Calculated properties

| compound | system | method | remark | result |
|---|---|---|---|---|
| Te-doped Si3Ge (P-4m2, 1.5×10²¹ cm⁻³, 12.5% of Ge sites substituted) | ordered alloy, periodic array of neutral dopants, at the undoped r2SCAN lattice, no spin-orbit coupling | HSE06 on r²SCAN geometries | this method missed its lab check | optical effective mass along the c axis (undoped host, rigid bands, same electron concentration) 0.479 m_e; m_opt,⊥c (undoped host, RBA, matched electron concentration) 0.414 m_e |
| 2H-MoS2 (P63/mmc) with P on 6.25% of the S sites (2.3×10²¹ cm⁻³) | bulk layered crystal, periodic array of neutral dopants, at the undoped r2SCAN+rVV10 lattice, no spin-orbit coupling | TASK on r²SCAN+rVV10 geometries | the same calculation in HSE06 missed its lab check | c-axis optical mass m*_opt (undoped host, rigid bands, same hole concentration) 1.17 m_e; optical (conductivity) effective mass of holes normal to the c axis (undoped host, RBA, same carrier density) 0.853 m_e |
| H-substituted InGaZnO4 (R3m, 6.25% of the O sublattice, 3.1×10²¹ cm⁻³) | crystal with Ga and Zn in separate layers, periodic array of neutral dopants, site beside 1 Ga and 3 Zn, at the undoped r2SCAN lattice, no spin-orbit coupling | LAK on r²SCAN geometries | the same calculation in HSE06 missed its lab check | optical effective mass along the c axis (undoped host, rigid bands, same electron concentration) 0.960 m_e; m_opt,⊥c (undoped host, RBA, matched electron concentration) 0.555 m_e |
| Si3Ge:In (P-4m2, [In] = 7.5×10²⁰ cm⁻³, 6.25% of Ge sites) | ordered alloy, periodic array of neutral dopants, at the undoped r2SCAN lattice, no spin-orbit coupling | TASK on r²SCAN geometries | the same calculation in HSE06 missed its lab check | c-axis optical mass m*_opt (undoped host, rigid bands, same hole concentration) 0.314 m_e; optical (conductivity) effective mass of holes normal to the c axis (undoped host, RBA, same carrier density) 0.315 m_e |